Within PBEsol, Ga₆AlAs₆Sb (P1) is found to have a lattice constant a of 4.071 Å, a lattice constant b of 7.041 Å and a lattice constant c of 12.20 Å.
Within PBEsol, Sb substituting for P in wurtzite AlP (P63mc) (1 in 18) is found to have a substitution energy of 1.4 eV.